{"compound": "NbBiSr2O6", "space_group": "P4/mmm", "method": "DFT-PBEsol", "enthalpy of formation [eV per atom]": -2.36}
{"compound": "Ru2BiScO6", "space_group": "R3", "method": "DFT-PBE", "enthalpy of formation [eV per atom]": -1.47}
{"compound": "ZrPt3Si3Ge", "space_group": "Pm", "method": "DFT-PBE", "remark": "doubtful: it includes the strain energy of another functional's geometry", "enthalpy of formation [eV per atom]": -0.52}
{"compound": "PbSrF4", "space_group": "P4/mmm", "method": "DFT-PBEsol", "enthalpy of formation [eV per atom]": -3.13}
{"compound": "TaScBa2O6", "space_group": "P4/mmm", "method": "AM05", "enthalpy of formation [eV per atom]": -3.36}
{"compound": "Ni5Co4Fe2Mn", "space_group": "Pmmm", "method": "DFT-r2SCAN", "remark": "doubtful: it includes the strain energy of another functional's geometry", "enthalpy of formation [eV per atom]": -0.07}
{"compound": "Ge7C", "space_group": "R3", "method": "DFT (LDA)", "enthalpy of formation [eV per atom]": 0.36}
{"compound": "CdSO4", "space_group": "Cmcm", "method": "SevenNet-0 (machine-learned potential)", "enthalpy of formation [eV per atom]": -1.39, "measured": "CdSO4 (Pmn21): formation enthalpy -933.5 kJ/mol (298 K)"}
{"compound": "V5CN4", "space_group": "I4/m", "method": "PET-OMat-S (machine-learned potential)", "enthalpy of formation [eV per atom]": -0.94}
{"compound": "Ti4PtNi3Si4", "space_group": "Pm", "method": "DFT-PBEsol", "enthalpy of formation [eV per atom]": -0.96}
{"compound": "PtMoS4", "space_group": "P2/m", "method": "rev-vdW-DF2", "enthalpy of formation [eV per atom]": -0.46}
{"compound": "InScO3", "space_group": "R32", "method": "SevenNet-0 (machine-learned potential)", "enthalpy of formation [eV per atom]": -2.56}
{"compound": "FeS", "space_group": "P63mc", "method": "PW91", "remark": "doubtful: it includes the strain energy of another functional's geometry", "enthalpy of formation [eV per atom]": -0.26, "measured": "FeS (α, P-62c): formation enthalpy -95.1 kJ/mol"}
{"compound": "Ag3Co", "space_group": "P-6m2", "method": "DFT-PBE", "enthalpy of formation [eV per atom]": 0.26}
{"compound": "lithium bismuthate", "space_group": "R-3", "method": "optB88-vdW", "enthalpy of formation [eV per atom]": -1.30}
{"compound": "Mg2SbTe2", "space_group": "P63/mmc", "method": "optB88-vdW", "remark": "doubtful: it includes the strain energy of another functional's geometry", "enthalpy of formation [eV per atom]": -0.32}
{"compound": "α-germanium(II) telluride", "space_group": "R3m", "method": "PET-MAD-S 1.6 (machine-learned potential)", "enthalpy of formation [eV per atom]": -0.04, "measured": "formation enthalpy -7.8 kcal/mol (298 K)"}
{"compound": "Ga2Au2SSe3", "space_group": "P3m1", "method": "PET-OMAD-S (machine-learned potential)", "remark": "doubtful: it includes the strain energy of another functional's geometry", "enthalpy of formation [eV per atom]": -0.11}
{"compound": "BiInNF", "space_group": "P3m1", "method": "PET-MAD-S 1.6 (machine-learned potential)", "remark": "doubtful: it includes the strain energy of another functional's geometry", "enthalpy of formation [eV per atom]": -0.79}
{"compound": "PbSiC2", "space_group": "P3m1", "method": "PBE+D3(BJ)", "enthalpy of formation [eV per atom]": 0.91}
{"compound": "SnZrCo6Ge5", "space_group": "P-6m2", "method": "DFT-PBEsol", "enthalpy of formation [eV per atom]": -0.37}
{"compound": "InBa2PO6", "space_group": "P4/mmm", "method": "WC", "remark": "doubtful: it includes the strain energy of another functional's geometry", "enthalpy of formation [eV per atom]": -2.22}
{"compound": "La3BiAl2O9", "space_group": "P4/mmm", "method": "DFT-r2SCAN", "remark": "doubtful: it includes the strain energy of another functional's geometry", "enthalpy of formation [eV per atom]": -2.91}
{"compound": "In3Y2BP6", "space_group": "Cm", "method": "DFT-PBE", "enthalpy of formation [eV per atom]": -0.38}
{"compound": "NiPd2CoGe4", "space_group": "Pm", "method": "DFT-PBEsol", "enthalpy of formation [eV per atom]": -0.39}
{"compound": "HfWSn2O8", "space_group": "Pmmm", "method": "DFT-PBEsol", "enthalpy of formation [eV per atom]": -2.15}
{"compound": "AlCuSSe", "space_group": "R3m", "method": "DFT-PBE", "enthalpy of formation [eV per atom]": -0.66}
{"compound": "Ga2SbB3N6", "space_group": "P3m1", "method": "DFT-PBE", "enthalpy of formation [eV per atom]": -0.10}
{"compound": "InS", "space_group": "Fm-3m", "method": "SevenNet-l3i5 (machine-learned potential)", "enthalpy of formation [eV per atom]": -0.43, "measured": "InS (Pnnm): formation enthalpy -138.1 kJ/mol (298.15 K)"}
{"compound": "Ru3PtSiGe3", "space_group": "Pm", "method": "SevenNet-l3i5 (machine-learned potential)", "enthalpy of formation [eV per atom]": -0.40}
{"compound": "PbSnPSb", "space_group": "R3m", "method": "PBE+D3(BJ)", "enthalpy of formation [eV per atom]": 0.15}
{"compound": "Nb6TaC7", "space_group": "P-6m2", "method": "DFT-PBE", "enthalpy of formation [eV per atom]": -0.21}